DFT results

p(2×1)-O/Mo(110) (0.5 ML, threefold hollow), surface Mo atom (bonded to O and 10 Mo, and to O of the adsorbate; 1.2 Å below the adsorbate-free surface's top heavy atom; one of 2 alike) beside reacted N2O (split into N2 (on Mo) and O (on Mo)), adsorption density 0.89 nm⁻² by r2SCAN on r2SCAN+rVV10 geometries (remark: other products may be lower) -> ground-state QTAIM charge of Mo 0.72 e, atoms-in-molecules (AIM) charge on Mo with the core vacancy present and its charge counted 0.26 e